DFT results

DFT (r2SCAN) predicts that IrCu2Al4 (No. 65) (pressure: 6 GPa) has a cell volume per atom of 13.8 A^3/atom.
PET-OMAD-S (machine-learned potential) gives Ti2InN MAX phase a cell volume per atom of 14.0 A^3/atom.
r2SCAN-L gives TaRuCo (No. 194) a cell volume per atom of 13.8 A^3/atom.
SevenNet-l3i5 (machine-learned potential) gives Ti2GeN (No. 194) a cell volume per atom of 12.9 A^3/atom.